DFT results

| crystal | space group | theory | direct absorption edge (α = 1 μm⁻¹) [eV] | computed optical absorption onset relative to Eg [eV] | direct absorption edge (α = 10 μm⁻¹) [eV] | α_direct at λ = 589 nm [per μm] | photovoltaic efficiency limit of a 0.5 μm film from direct optical transitions [%] |
|---|---|---|---|---|---|---|---|
| VAsO4 | #14 | r2SCAN shifted to the HSE06 gap | 3.07 | 0.08 | 3.18 | 0.00 | 3.8 |